First-principles data

Compound; Symmetry; Theory; Heat of formation [eV atom⁻¹]
La2RhZn2; C2/m; r2SCAN meta-GGA; -0.5
Ba2InNpO6; Fm-3m; r2SCAN meta-GGA; -3.0